First-principles data

At the HSE06 level, a substitutional vanadium impurity at the Sc site (4-fold site) in Sc$_5$Co$_2$Te (Fmmm) (sublattice concentration 1/20) shows a substitution energy of 0.19 eV.

At the HSE06 level, Sn$_\text{Zn}$ in ZnGeO$_3$ (Pnma) (sublattice concentration 1/8) (remark: doubtful: it includes the strain energy of another functional's geometry) shows a substitution energy of 3.33 eV.